Simulation summary

## chlorine-passivated germanium (110) surface, neutral Bi atom on Ge's site, 1.36 nm² cell
RPBE//r2SCAN+rVV10 results
remark: r2SCAN+rVV10 missed its lab check; includes the strain of a crowded layer
segregation energy from the sixth atomic layer to the top atomic layer (negative if favourable): -0.87 eV
segregation energy from the sixth atomic layer to the second atomic layer (negative if favourable): -0.64 eV
segregation energy from the sixth atomic layer to the third atomic layer (negative if favourable): -0.21 eV
segregation energy from the sixth atomic layer to the fourth atomic layer (negative if favourable): -0.12 eV
segregation energy from the sixth atomic layer to the top atomic layer, with that site's Cl gone to the gas as ½ Cl2 (negative if favourable): -0.98 eV

## amorphous InGaZnO₄ surface with 6.9 OH groups per nm², band of the bend of OH bonded to Ga and In (the lower in wavenumber of 2 such; one mode per cell) at the reacting site before the step O-H* + O-SiH3* → (O)2SiH2* + H2 (earlier: SiH3(NiPr2) binds at O-H and loses NiPr2 as HNiPr2), 1.2 nm² cell
rev-vdW-DF2 results
remark: not checked against measurements; one small patch, and a learned potential made the glass; less sure, as it couples to atoms that were held
infrared intensity (per cell, field normal to the surface): 9.2 km/mol

## β-Ga₂O₃ (C2/m), C-vacancy pair (C_O–V_O), on the O site with 3 Ga neighbours at a mean 1.91 Å and the O site with 4 Ga neighbours at a mean 2.01 Å, net spin 0 μB at charge 0 and 1 μB at charge -1
DD-r2SCAN results
remark: one charge is never the lowest (negative U); from an extrapolated curve; such values missed their lab check
relaxation energy (charge -1, from the geometry of charge 0): 3.10 eV

## otherwise hydrogen-covered silicon (111) face, band of the Si-H stretch of SiH bonded to three Si (2 modes per cell) at the reacting site after the step SiHCl3(g) → SiHCl2* + Cl* (at two neighbouring top atoms (bare Si and bare Si)), 1.2 nm² cell
DFT (PBEsol) results
remark: the product may have lower forms
harmonic wavenumber (intensity-weighted mean): 2114 cm-1

## polar orthorhombic (Pca21) ZrO₂ with Ge on 3.12% of the cation sites and Sn on 3.12% of the cation sites, stress-free, one quasi-random Zr30GeSnO64 cell, lowest unconstrained path found for polarization reversal in 32 formula units
r2SCAN+rVV10 results
remark: not checked against measurements
switching barrier: 14.5 meV per formula unit

## AlAs (space group F-43m) doped with C to 1.4×10²¹ cm⁻³ (6.25% substitution of Al), periodic array of neutral dopants, at the undoped r2SCAN lattice, no spin-orbit coupling
LAK on r2SCAN geometries results
remark: not checked against measurements
share of the conduction band edge on C: 8.0 %
spin splitting of the conduction band edge (minority minus majority): 0.070 eV

## amorphous Ga-Zn oxide (Ga:Zn = 1:1), O atom (bonded to 3 Ga and 1 Zn; 2.87 Å from the defect) at interstitial H (charge +1; as a hydroxyl; nearest metals Zn at 2.2 Å, Zn at 2.5 Å, Ga at 2.7 Å, Zn at 2.7 Å and Ga at 2.8 Å)
HSE06 on r2SCAN geometries results
remark: such values missed their lab check; a learned potential made the glass; includes a lasting rearrangement of the glass
quadrupole coupling C_Q of ¹⁷O: 3.74 MHz

## reaction of adsorbed Hf(NH)Cl₄ to give adsorbed Hf(HCl)NCl₃ on a slab of HfN(100) terminated by Hf/N
harmonic transition-state theory on optB88-vdW//rev-vdW-DF2 results
remark: the same calculation in rev-vdW-DF2 missed its lab check on barriers; a lower path, on which other bonds change too, may exist; only an estimate, as no saddle converged
log10 of the forward rate constant in s⁻¹ (200 °C): -23.5
log10 of the forward rate constant in s⁻¹ (300 °C): -16.8
log10 of the forward rate constant in s⁻¹ (400 °C): -12.1
log10 of the backward rate constant in s⁻¹ (300 °C): 2.4

## decomposition of adsorbed AlCp(N(CH₃)₂)2 to adsorbed AlCp(N(CH₃)₂) and adsorbed N(CH₃)₂ on the Al/Ru-terminated (110) surface of RuAl
r2SCAN+rVV10//rev-vdW-DF2 results
remark: the same calculation in rev-vdW-DF2 missed its lab check; the slab's lower magnetic state isn't used
energy of the transition state relative to the gas-phase reactant: -3.16 eV

## amorphous SiO₂ at a free-OH density of 1.4 nm⁻², ligand transfer O* + COCl2 → O-COCl* + Cl*, which hands Cl to a top Si atom (originally bonded to 4 O), 1.45 nm² cell
ωB97M-V//r2SCAN+rVV10 with a CCSD(T) cluster correction results
remark: not checked against measurements; one patch of a glass that a learned potential made; the site is in a strained three-membered ring; the surface is metastable, as it has a lower form
activation barrier (from the adsorbed state): 1.85 eV
transition-state energy (relative to the separated reactants): 1.27 eV
reverse barrier: 2.71 eV
overall barrier (largest rise from any state to a later one): 1.85 eV

## hexagonal La₂O₃ (P3̄m1), Hf-Y pair (Hf_La–Y_La), charge 0, spin 1/2, about C1 symmetry, nucleus: O with 1 Y at 2.23 Å and 3 La at 2.34 to 2.59 Å, part of the defect, 4.9 Å from the atom with the most spin
DD-PBE0 on HSE06 geometries results
remark: the sign means little, as η is near 1
quadrupole coupling eQVzz/h of ¹⁷O: 0.94 MHz

## monoclinic ZrO₂ (P2₁/c), Cr substituting for Zr (Cr_Zr), charge 0, spin 1, about C1 symmetry
DD-PBE0 on HSE06 geometries results
net spin on all the Cr atoms: 2.04 electrons
net spin on all the O atoms: -0.07 electrons
net spin on all the Zr atoms: 0.03 electrons

## Mo(110)-(2×1) with 0.5 ML of O in threefold hollow sites, C atom (bonded to O and 2 C; one of 2 alike) of intact adsorbed acetylacetone (enol), coverage 0.89 per nm²
r2SCAN ΔSCF on r2SCAN+rVV10 geometries results
remark: not checked against measurements; at best metastable, as a reacted form is lower
core-level C 1s binding-energy shift (relative to C bonded to O and 2 C in gaseous Hacac, C-O 1.25 Å, C-C 1.43 to 1.50 Å, after adding the adsorbate-free surface's work function): -1.81 eV
initial-state part of the C 1s shift (relative to C bonded to O and 2 C in gaseous Hacac, C-O 1.25 Å, C-C 1.43 to 1.50 Å, after adding the adsorbate-free surface's work function): 1.80 eV
final-state (screening) part of the C 1s shift (relative to C bonded to O and 2 C in gaseous Hacac, C-O 1.25 Å, C-C 1.43 to 1.50 Å, after adding the adsorbate-free surface's work function): -3.61 eV

## (0001) surface of LaF₃, ligand transfer F* + BBr3 → Br* + BFBr2, which hands Br to a top La atom (originally bonded to 9 F), 1.33 nm² cell
r2SCAN+rVV10 results
remark: this method missed its lab check on barriers; a lower path may exist; a more strongly bound state lies off this path
overall barrier (largest rise from any state to a later one, desorption included): 1.28 eV

## complex formation in aqueous solution according to [Ag(C₂H₃N₃)(H₂O)₂]⁺ + C₂H₃N₃ ⇄ [Ag(C₂H₃N₃)₂]⁺ + 2 H₂O, ligand, in any protonation state: 1,2,4-triazole
ωB97M-V/C-PCM//B3LYP-D4 with no outer waters results
remark: the same calculation in ωB97M-V/SMD missed its lab check
log10 of the binding constant at 25 °C: 4.0

## Ru(0001) covered by a quarter monolayer of hcp-hollow O in a (2×2) structure, band of the symmetric Ru-C stretch of CH2 bonded to C and two Ru (mixed with the skeletal bend at CH2 bonded to C and two Ru; one mode per cell) at the reacting site after the step ZnEt2 → ZnEt* + Et*, 1.0 nm² cell
r2SCAN+rVV10 results
remark: not checked against measurements; the product may have lower forms
infrared intensity (per cell, field normal to the surface): 0.0 km/mol

## single oxygen vacancy flanked by 2 N that substitute for 2 O, near the interface of amorphous La₂O₃ on amorphous SiO₂, 0.5 Å into the amorphous La2O3 from interface 1
hybrid DFT (HSE06) results
remark: one site in one model; involves a charge at which the stack's own anions bond to each other; this method missed its lab check
transition level above valence band of amorphous La2O3 (+3/+2): 0.10 eV
transition level above valence band of amorphous La2O3 (+2/0): 1.33 eV

## corundum (Al₂O₃), Zn-H pair (Zn_Al–Hᵢ), charge +1, spin 1/2, about C1 symmetry, nucleus: O with 3 Al at 1.87 to 1.90 Å and 1 Zn at 2.23 Å, 2.63 Å from the atom with the most spin
PBEsol on HSE06 geometries results
isotropic ¹⁷O hyperfine coupling a: -6.70 MHz
axial ¹⁷O hyperfine coupling b (A∥ = a + 2b): -9.06 MHz
quadrupole coupling eQVzz/h of ¹⁷O: 2.68 MHz
net spin on the atom (in its Voronoi cell): 0.056 electrons

## rutile SnO₂, Ag substituting for Sn (Ag_Sn), net spin 2 μB at charge -1 and 1 μB at charge -2
DD-r2SCAN results
mass-weighted displacement ΔQ between the charge states (-1/-2): 1.46 amu^½ Å
largest displacement of an atom between the charge states (-1/-2): 0.16 Å

## reaction Cu(P(CH3)3)(acac)* → Cu(acac)* + P(CH3)3* on Al-terminated θ-CuAl2(001) precovered with 5.5 CH3 per nm², 1.83 nm² cell, acac: acetylacetonate
RPBE//rev-vdW-DF2 results
remark: the saddle has no imaginary mode on a rigid slab; the surface itself rearranges; the layer rearranges into a higher form than its reference, and a lower one may exist; the clean surface was searched harder than the layer; the clean surface's value is doubtful; further bonds break past the saddle
energy of the transition state less that on the clean surface, both relative to the gas: 3.41 eV

## (101̄0)-oriented β-Si₃N₄ covered by NH₂ and NH species at respective areal densities of 4.5 and 4.5 per nm², etch step (*N)2SiF2 + HCl(g) → (*N)SiClF2 + *NH (HCl breaking the Si-N back bond; once the site has reacted with 1 HF), 1.32 nm² cell
RPBE//r2SCAN+rVV10 results
remark: r2SCAN+rVV10 missed its lab check on barriers; a higher saddle may lie on the way; the saddle covers only a later part of the step
transition-state energy (relative to the separated reactants): 1.46 eV

## SiH4 adsorbed on Si-terminated PtSi(011) (axes b < a < c) precovered with 6.3 Cl per nm², 1.58 nm² cell
optB88-vdW//rev-vdW-DF2 results
remark: the same calculation in rev-vdW-DF2 missed its lab check on clean surfaces
adsorption energy (negative if bound): -0.26 eV
change in adsorption energy from the clean surface (positive if weaker): 0.02 eV

## elementary step Mo(NH₂)(PF₃)₃* → Mo(PF₃)₃* + NH₂* on the Mo/N termination of β-Mo₂N(001)
r2SCAN+rVV10//rev-vdW-DF2 results
remark: the same calculation in rev-vdW-DF2 missed its lab check
activation barrier from the adsorbed reactant: 1.03 eV

## AlN, Sb substituting for N (Sb_N), charge +3, spin 3/2, about C3v symmetry, nucleus: Al with 4 N at 1.85 to 1.91 Å, 4.93 Å from the atom with the most spin, mean of 6 alike
r2SCAN on HSE06 geometries results
remark: the ground state is unsure; the isotropic part lacks core polarization
isotropic ²⁷Al hyperfine coupling a: 2.77 MHz
axial ²⁷Al hyperfine coupling b (A∥ = a + 2b): 0.73 MHz